Calculated properties

Task: estimate the r²SCAN result for a Ga atom (bonded to 4 O; 2.64 Å from the defect) at an O vacancy (charge +2; the missing O was bonded to 1 In, 1 Ga and 2 Zn; nearest metals Zn at 2.1 Å, In at 2.2 Å, Zn at 2.3 Å, Ga at 2.6 Å and Ga at 3.6 Å) in a-InGaZnO4 cooled at a rate of 3 × 10¹² K/s (remark: such values missed their lab check; a learned potential made the glass; includes a lasting rearrangement of the glass; the sign means little, as η is near 1).
Answer: gallium-71 quadrupolar coupling C_Q 20.4 MHz and quadrupolar asymmetry parameter η_Q 0.97

Q: What does r²SCAN give for a Ga atom (bonded to 4 O; 3.64 Å from the defect) at an O vacancy holding one H (charge +1; as H on metal; the missing O was bonded to 3 Ga; nearest metals Ga at 1.7 Å, Ga at 2.0 Å, Ga at 2.2 Å, Ga at 3.5 Å and Ga at 3.5 Å) in amorphous multicomponent oxide with In, Ga and Zn cations in a mole ratio of 1:3:2 (remark: such values missed their lab check; a learned potential made the glass)?
A: The gallium-71 quadrupolar coupling C_Q is 16.5 MHz and the quadrupolar asymmetry parameter η_Q is 0.50.

Task: estimate the HSE06 on r2SCAN geometries result for a Ga atom (bonded to 5 O; to 4 O without the defect; 3.20 Å from the defect) at an O vacancy holding one H (charge +1; as H on metal; the missing O was bonded to 3 Ga; nearest metals Ga at 1.7 Å, Ga at 1.9 Å, Ga at 2.1 Å, Ga at 3.3 Å and Ga at 3.4 Å) in amorphous-phase Ga2O3 (remark: such values missed their lab check; a learned potential made the glass).
Answer: gallium-71 quadrupolar coupling C_Q -6.3 MHz

Q: What does LAK on r2SCAN geometries give for a Ga atom (bonded to 6 O; 3.71 Å from the defect) at an O vacancy (charge +2; the missing O was bonded to 2 In and 2 Ga; nearest metals Ga at 2.0 Å, In at 2.4 Å, In at 3.0 Å, Ga at 3.1 Å and In at 3.3 Å) in amorphous oxide of In and Ga in the atomic ratio 1:5 (remark: such values missed their lab check; a learned potential made the glass; includes a lasting rearrangement of the glass)?
A: The gallium-71 quadrupolar coupling C_Q is -12.6 MHz.

Q: What does r²SCAN give for a Ga atom (bonded to 4 O; 3.15 Å from the defect) at an O vacancy holding one H (charge -1; as H on metal; the missing O was bonded to 2 In and 1 Ga; nearest metals In at 1.9 Å, In at 2.1 Å, Ga at 2.9 Å, In at 3.1 Å and Ga at 3.2 Å) in amorphous multicomponent oxide with In, Ga and Zn cations in a mole ratio of 4:2:3 (remark: such values missed their lab check; a learned potential made the glass; it may ionize in a larger cell; metals trap two of the electrons, and in HSE06 such forms are almost never as stable as charge +1; includes a lasting rearrangement of the glass; the sign means little, as η is near 1)?
A: The gallium-71 quadrupolar coupling C_Q is -16.6 MHz and the quadrupolar asymmetry parameter η_Q is 0.99.

Q: What does LAK on r2SCAN geometries give for a Ga atom (bonded to 4 O at 1.78 to 1.91 Å) in amorphous multicomponent oxide with In, Ga and Zn cations in a mole ratio of 2:1:1 (defect-free, melt-quenched sample 7) (remark: such values missed their lab check; a learned potential made the glass; the sign means little, as η is near 1)?
A: The gallium-71 quadrupolar coupling C_Q is -17.5 MHz.